{"compound": "Cu₂SiO₃", "space_group": "Imm2", "method": "PBEsol", "average DOS within approximately ±0.2 eV of the Fermi level [states/eV per atom]": 0.314}
{"compound": "GaInNAs", "space_group": "Pmn2₁", "method": "LAK", "calculated Eg [eV]": 0.00}
{"compound": "KCa₂InBr₆", "space_group": "R3", "method": "PET-MAD-S 1.6 (machine-learned potential)", "formation energy [eV/atom]": -2.04}
{"compound": "Mg2Cd3Se5", "space_group": "I-4m2", "system": "-0.5% biaxial strain in the (001) plane", "method": "PBEsol", "remark": "doubtful", "mean electronic dielectric constant ε∞": 6.291, "zero-frequency electronic refractive index (directional average)": 2.508}
{"compound": "CaZn4Se4Te", "space_group": "Imm2", "system": "+3% shear strain between [100] and [010]", "method": "r²SCAN", "ΔE vs. the undeformed cell [meV per atom]": 0.867, "shear component of the stress tensor [GPa]": 0.355}
{"compound": "Cu₂SnTe₃", "space_group": "Imm2", "system": "+1.6% (001) biaxial strain", "method": "LDA", "average DOS within approximately ±0.2 eV of the Fermi level [states/eV per atom]": 0.138, "ΔE vs. the undeformed cell [meV per atom]": 2.813, "⟨σ∥⟩ (tension positive) [GPa]": 0.997}
{"compound": "Pt₃Se₄S₄", "space_group": "R3", "method": "PBEsol", "remark": "doubtful: the cell and its end members may not have kept one structure", "ΔH_mix relative to Pt₃Se₈ (R-3) and Pt₃S₈ (R-3) [meV per atom]": 33.85}
{"compound": "Zn₃Sn", "space_group": "R-3m", "method": "LDA", "remark": "doubtful: it includes the strain energy of another functional's geometry", "formation energy [eV/atom]": 0.16}
{"compound": "Ti₄P₅", "space_group": "I4/m", "method": "PET-OMat-S (machine-learned potential)", "Hill shear modulus [GPa]": 59.22, "E_VRH [GPa]": 148.5, "elastic stiffness constant C11 [GPa]": 199.7, "elastic stiffness constant C12 [GPa]": 52.10, "elastic stiffness constant C13 [GPa]": 30.62, "elastic stiffness constant C33 [GPa]": 285.8}
{"compound": "AlB2", "space_group": "P6/mmm", "method": "r²SCAN", "c-axis resistivity–mean free path product [10⁻¹⁶ Ω m²]": 6.753}
{"compound": "SrLuAgSe₃", "space_group": "C2/m", "method": "r²SCAN", "average distance from Lu to its 6 nearest neighbors [Å]": 2.835}
{"compound": "LaCuGa₂Al", "space_group": "I-4m2", "method": "PET-OMat-S (machine-learned potential)", "softest optical mode frequency at q = 0 (negative if unstable) [cm⁻¹]": 59.45}